First-principles data

Crystal  System  Functional  Remark  Quadrupole coupling C_Q of ¹¹⁵In [MHz]  Field-gradient asymmetry η
amorphous InGaZnO4 of low density (5.53 g/cm³)  In atom (bonded to 6 O; 3.68 Å from the defect) at an O vacancy (charge +2; the missing O was bonded to 3 In and 1 Ga; nearest metals In at 1.7 Å, Ga at 2.5 Å, In at 2.5 Å, In at 2.6 Å and Zn at 3.0 Å)  r²SCAN  such values missed their lab check, which had only other elements; a learned potential made the glass; includes a lasting rearrangement of the glass  275  0.84